First-principles data

Q: What does WC give for PbZn5SeTe5 (P3m1)?
A: The calculated smallest direct gap is 0.167 eV.

Task: estimate the PBE0 result for Sc5In2N7 (C2/m) (C2/m order with 38% unlike pairs).
Answer: calculated band gap 2.7 eV

Q: What does EAM (force field) give for PtAg (P-6m2) (+1.5% uniaxial strain along [0001])?
A: The E_strain is 2.230 meV/atom and the σ (uniaxial, tension positive) is 3.012 GPa.

Q: What does DFT (PBE) give for Y2ScInN4 (I4/mmm)?
A: The a-axis lattice constant is 4.768 Å, the lattice parameter c is 9.589 Å, the theoretical density is 5.997 g/cm^3, the nearest-neighbor distance averaged over all atoms is 2.331 Å, the shortest bond length from In to its first coordination sphere is 2.384 Å and the longest In–neighbour distance in the first coordination sphere is 2.555 Å.